Q: What does r²SCAN+rVV10 give for tetragonal HgFe2Se4 (space group I-42m, No. 121)?
A: The formation enthalpy is -0.3 eV/atom.

Q: What does DFT-r2SCAN give for tetragonal Rh3PdHg4Tl2 (space group I4/mcm, No. 140)?
A: The formation enthalpy is 0.0 eV/atom.

Q: What does r²SCAN+rVV10 give for trigonal KCu3O2 (space group P-3m1, No. 164)?
A: The formation enthalpy is -0.8 eV/atom.

As measured, NiSe2 (Pa-3) has a formation enthalpy of -115.5 kJ/mol, or -0.399 eV/atom (298.15 K, direct reaction calorimetry).
Task: estimate the DFT-r2SCAN result for pyrite-type NiSe2 (space group Pa-3) (no spin).
Answer: formation enthalpy -0.2 eV/atom

Task: estimate the DFT-PBE result for monoclinic Fe2V2O7 (space group C2/m, No. 12).
Answer: formation enthalpy -1.9 eV/atom

Q: What does DFT-PBE give for Gd3Ni2 (space group Pnma)?
A: The formation enthalpy is -0.3 eV/atom.

Q: What does r²SCAN+U give for monoclinic WMoF6 (space group P2/c, No. 13)?
A: The formation enthalpy is -2.6 eV/atom.

Task: estimate the DFT-PBE result for tetragonal ZnV2O6 (space group I4/mmm, No. 139).
Answer: formation enthalpy -2.2 eV/atom

Task: estimate the r²SCAN+rVV10 result for monoclinic PtPoO4 (space group P2/c, No. 13).
Answer: formation enthalpy -0.8 eV/atom

Q: What does r²SCAN+U give for orthorhombic LiMn2Cl6 (space group Fdd2, No. 43)?
A: The formation enthalpy is -1.5 eV/atom.

Task: estimate the DFT-PBE result for orthorhombic CsSmCdTe3 (space group Cmcm, No. 63).
Answer: formation enthalpy -1.1 eV/atom

Q: What does r²SCAN+U give for monoclinic Nd2CoPtO6 (space group P21/c, No. 14)?
A: The formation enthalpy is -2.4 eV/atom.

Task: estimate the DFT-r2SCAN result for hexagonal Ta2VN3 (space group P-62m, No. 189).
Answer: formation enthalpy -1.3 eV/atom

Q: What does DFT-PBE give for orthorhombic LaFeH5 (space group Immm, No. 71)?
A: The formation enthalpy is -0.3 eV/atom.

Task: estimate the DFT-r2SCAN result for trigonal Na3OsO5 (space group P3121, No. 152).
Answer: formation enthalpy -1.6 eV/atom

Task: estimate the DFT-r2SCAN result for hexagonal Cs2Rh3Hg3Pb4 (space group P6/mmm, No. 191).
Answer: formation enthalpy -0.2 eV/atom

Q: What does r²SCAN+U give for monoclinic Li2NiMn2TiO8 (space group C2/m, No. 12)?
A: The formation enthalpy is -2.2 eV/atom.

Task: estimate the r²SCAN+U result for tetragonal MnWCl7 (space group P42/mmc, No. 131).
Answer: formation enthalpy -1.1 eV/atom

Task: estimate the DFT-PBE result for Mg3Ti2B10 (space group Cmmm).
Answer: formation enthalpy -0.5 eV/atom

Q: What does DFT-r2SCAN give for cubic Na2PtHg (space group F-43m, No. 216)?
A: The formation enthalpy is -0.2 eV/atom.

Q: What does DFT-r2SCAN give for LuMnCoSi2 (space group I-4m2)?
A: The formation enthalpy is -0.7 eV/atom.

Task: estimate the DFT-r2SCAN result for trigonal RbLiBe2As2 (space group P-3m1, No. 164).
Answer: formation enthalpy -0.5 eV/atom

Q: What does r²SCAN+rVV10 give for trigonal Bi2C40(CO3)3 (space group P321, No. 150)?
A: The formation enthalpy is -0.4 eV/atom.

Task: estimate the DFT-PBE result for monoclinic NaNiTiCl7 (space group C2/m, No. 12).
Answer: formation enthalpy -1.3 eV/atom

Q: What does r²SCAN+rVV10 give for orthorhombic KNb2Se4 (space group Pnnm, No. 58)?
A: The formation enthalpy is -1.2 eV/atom.

Task: estimate the r²SCAN+D4 result for monoclinic (POCl3)(Cl2) (space group P21/m, No. 11).
Answer: formation enthalpy -0.9 eV/atom

Q: What does r²SCAN+rVV10 give for trigonal MgAl2Te2Br2 (space group P3m1, No. 156)?
A: The formation enthalpy is -1.0 eV/atom.

Q: What does r²SCANh give for Ba4Fe3TiO12 (space group Cm)?
A: The formation enthalpy is -2.5 eV/atom.

In experiments on TiO2 (rutile, P42/mnm), the formation enthalpy is -944 kJ/mol (298 K).
Task: estimate the DFT-PBE result for baddeleyite TiO2.
Answer: formation enthalpy -3.0 eV/atom

Task: estimate the DFT-HSE06 result for tetragonal Ba3Th2O7 (space group I4/mmm, No. 139).
Answer: formation enthalpy -3.2 eV/atom

Q: What does DFT-r2SCAN give for YCu2Ge2 (space group I4/mmm)?
A: The formation enthalpy is -0.6 eV/atom.

Task: estimate the DFT-PBE result for tetragonal Li3AlP2 (space group I-42d, No. 122) (no spin).
Answer: formation enthalpy -0.8 eV/atom